SiO2 (amorphous, F coverage 4.1 nm⁻²), etch step (*O)2SiF2 + HF(g) + HF(g) → (*O)SiF3 + *OH + HF(g) (HF breaking the Si-O back bond, with a second HF as the proton's relay; once the site has reacted with 1 HF), cleavage of the 1.60 Å bond of the Si initially coordinated by F at 1.56 and 1.57 Å and O at 1.60 and 1.60 Å, cell area 1.45 nm²
functional: r2SCAN+rVV10
remark: one edge is a state of the slab's back; one patch of a glass that a learned potential made; one site of one small amorphous model; the surface is metastable, as it has a lower form
highest occupied level of the slab (before the step, relative to vacuum): -8.84 eV
lowest unoccupied level of the slab (before the step, relative to vacuum): -2.33 eV
highest occupied level of the slab (after the step, with any gaseous product gone, relative to vacuum): -8.69 eV